First-principles data

Formula	Case	Theory	Remark	Result
gaseous GeBr4	name: germanium tetrabromide	binary-encounter-Bethe (BEB) theory on G0W0 levels//ωB97X-D3(BJ)	not checked against measurements	total electron-impact ionization cross section at 12 eV 0.631 Å²; total electron-impact ionization cross section at 15 eV 3.99 Å²; total electron-impact ionization cross section at 20 eV 9.20 Å²; total electron-impact ionization cross section at 30 eV 15.4 Å²; total electron-impact ionization cross section at 50 eV 19.4 Å²; total electron-impact ionization cross section at 70 eV 19.6 Å²
gaseous La(OAc)3	name: tris(acetato)lanthanum	binary-encounter-Bethe (BEB) theory on G0W0 levels//ωB97X-D3(BJ)	not checked against measurements	total electron-impact ionization cross section at 12 eV 0.498 Å²; total electron-impact ionization cross section at 15 eV 2.59 Å²; total electron-impact ionization cross section at 20 eV 8.04 Å²; total electron-impact ionization cross section at 30 eV 16.8 Å²; total electron-impact ionization cross section at 50 eV 25.3 Å²; total electron-impact ionization cross section at 70 eV 27.9 Å²
gaseous VF4	name: vanadium tetrafluoride	binary-encounter-Bethe (BEB) theory on G0W0 levels//ωB97X-D3(BJ)	not checked against measurements; a structure keeps a stray imaginary mode	total electron-impact ionization cross section at 12 eV 0.0127 Å²; total electron-impact ionization cross section at 15 eV 0.0653 Å²; total electron-impact ionization cross section at 20 eV 1.05 Å²; total electron-impact ionization cross section at 30 eV 3.41 Å²; total electron-impact ionization cross section at 50 eV 5.97 Å²; total electron-impact ionization cross section at 70 eV 7.15 Å²
gaseous FeF2	name: iron difluoride	binary-encounter-Bethe (BEB) theory on G0W0 levels//ωB97X-D3(BJ)	not checked against measurements	total electron-impact ionization cross section at 12 eV 0.0190 Å²; total electron-impact ionization cross section at 15 eV 0.239 Å²; total electron-impact ionization cross section at 20 eV 1.32 Å²; total electron-impact ionization cross section at 30 eV 3.04 Å²; total electron-impact ionization cross section at 50 eV 4.81 Å²; total electron-impact ionization cross section at 70 eV 5.57 Å²
gaseous MnOCl2	name: dichlorooxomanganese	binary-encounter-Bethe (BEB) theory on Hartree-Fock orbitals with an ωB97M-V threshold	not checked against measurements; its ionization threshold is unsure	total electron-impact ionization cross section at 12 eV 0.0264 Å²
gaseous MoO2Cl2(py)	name: dichlorodioxo(pyridine)molybdenum	binary-encounter-Bethe (BEB) theory on G0W0 levels//ωB97X-D3(BJ)	not checked against measurements	total electron-impact ionization cross section at 12 eV 0.682 Å²; total electron-impact ionization cross section at 15 eV 3.59 Å²; total electron-impact ionization cross section at 20 eV 9.44 Å²; total electron-impact ionization cross section at 30 eV 17.9 Å²; total electron-impact ionization cross section at 50 eV 25.2 Å²; total electron-impact ionization cross section at 70 eV 27.0 Å²
gaseous IrO4	name: iridium tetroxide	binary-encounter-Bethe (BEB) theory on G0W0 levels//ωB97X-D3(BJ)	not checked against measurements	total electron-impact ionization cross section at 12 eV 0.0686 Å²; total electron-impact ionization cross section at 15 eV 0.665 Å²; total electron-impact ionization cross section at 20 eV 2.49 Å²; total electron-impact ionization cross section at 30 eV 5.68 Å²; total electron-impact ionization cross section at 50 eV 8.94 Å²; total electron-impact ionization cross section at 70 eV 10.1 Å²
gaseous BH3(OMe2)	name: (dimethyl ether)trihydridoboron	binary-encounter-Bethe (BEB) theory on G0W0 levels//ωB97X-D3(BJ)	not checked against measurements	total electron-impact ionization cross section at 12 eV 0.267 Å²; total electron-impact ionization cross section at 15 eV 1.25 Å²; total electron-impact ionization cross section at 20 eV 3.60 Å²; total electron-impact ionization cross section at 30 eV 7.28 Å²; total electron-impact ionization cross section at 50 eV 10.3 Å²; total electron-impact ionization cross section at 70 eV 11.0 Å²
gaseous Ga(SH)3	name: tris(sulfanyl)gallium	binary-encounter-Bethe (BEB) theory on G0W0 levels//ωB97X-D3(BJ)	not checked against measurements	total electron-impact ionization cross section at 12 eV 1.00 Å²; total electron-impact ionization cross section at 15 eV 3.28 Å²; total electron-impact ionization cross section at 20 eV 7.11 Å²; total electron-impact ionization cross section at 30 eV 11.8 Å²; total electron-impact ionization cross section at 50 eV 15.0 Å²; total electron-impact ionization cross section at 70 eV 15.2 Å²